Calculated properties

AM05 run on MnIr2Sn (space group Fm-3m) finished: near-Fermi-level density of states (DOS, window half-width ≈ 0.2 eV) = 0.475 states/eV per atom, mean Fermi velocity ⟨vF⟩ = 3.835 10⁵ m/s, degree of spin polarisation around EF = 22.67 %, largest local magnetic moment (spin contribution) = 3.700 Bohr magnetons
HSE12s run on La2Pt2Pd2P3 (space group I-4m2) finished: near-Fermi-level density of states (DOS, window half-width ≈ 0.2 eV) = 0.194 states/eV per atom
hybrid DFT (HSE06) run on tetragonal yttrium cobalt phosphide YCo2P2 (space group I4/mmm, no. 139) finished: near-Fermi-level density of states (DOS, window half-width ≈ 0.2 eV) = 0.218 states/eV per atom, degree of spin polarisation around EF = 11.18 %, largest local magnetic moment (spin contribution) = 1.008 Bohr magnetons
rMGGAC run on monoclinic AuSbTe (space group C2/m, no. 12) finished: near-Fermi-level density of states (DOS, window half-width ≈ 0.2 eV) = 0.221 states/eV per atom
EV93 run on Hf2Ge (space group I4/mcm), -0.8% biaxial strain in the (110) plane finished: near-Fermi-level density of states (DOS, window half-width ≈ 0.2 eV) = 0.382 states/eV per atom
PBEsol+SOC run on hexagonal titanium cobalt germanide TiCoGe (space group P-62m, no. 189) finished: near-Fermi-level density of states (DOS, window half-width ≈ 0.2 eV) = 0.828 states/eV per atom, max. abs. orbital moment on a single atom = 0.017 Bohr magnetons
SG4 run on tetragonal intermetallic Zr8V (space group I4/mmm, no. 139) finished: near-Fermi-level density of states (DOS, window half-width ≈ 0.2 eV) = 1.550 states/eV per atom
HSE12s run on tetragonal intermetallic FePt3Cd2 (space group P4/mmm, no. 123), on the lattice of FePt3Zn2 finished: near-Fermi-level density of states (DOS, window half-width ≈ 0.2 eV) = 0.285 states/eV per atom, degree of spin polarisation around EF = -31.62 %, largest local magnetic moment (spin contribution) = 3.861 Bohr magnetons
DFT-PBEsol run on Zr7Te (space group Fm-3m) finished: near-Fermi-level density of states (DOS, window half-width ≈ 0.2 eV) = 1.101 states/eV per atom
DFT (LDA) run on Te3As4 (space group R-3m), +2.4% biaxial strain in the (0001) plane, other dimensions held finished: near-Fermi-level density of states (DOS, window half-width ≈ 0.2 eV) = 0.064 states/eV per atom
DFT (r2SCAN) run on tetragonal calcium cobalt iron germanide CaCoFeGe2 (space group I-4m2, no. 119) finished: near-Fermi-level density of states (DOS, window half-width ≈ 0.2 eV) = 0.485 states/eV per atom, degree of spin polarisation around EF = 3.26 %, largest local magnetic moment (spin contribution) = 2.724 Bohr magnetons
DFT (LDA) run on Mg4RuCu3 (space group P4/mmm) finished: near-Fermi-level density of states (DOS, window half-width ≈ 0.2 eV) = 0.378 states/eV per atom
hybrid DFT (HSE06) run on BaPd2As2 (space group C2/m), at 3 GPa (remark: doubtful) finished: near-Fermi-level density of states (DOS, window half-width ≈ 0.2 eV) = 0.351 states/eV per atom
revTPSS run on NbWGe2Si2 (space group C2/m), +1.6% biaxial strain in the (001) plane finished: near-Fermi-level density of states (DOS, window half-width ≈ 0.2 eV) = 0.256 states/eV per atom
hybrid DFT (HSE06) run on AuGa (space group P21/m) finished: near-Fermi-level density of states (DOS, window half-width ≈ 0.2 eV) = 0.248 states/eV per atom
DFT (r2SCAN) run on trigonal cobalt germanide Co5Ge (space group P-3m1, no. 164) finished: near-Fermi-level density of states (DOS, window half-width ≈ 0.2 eV) = 0.892 states/eV per atom, degree of spin polarisation around EF = -66.55 %, largest local magnetic moment (spin contribution) = 2.074 Bohr magnetons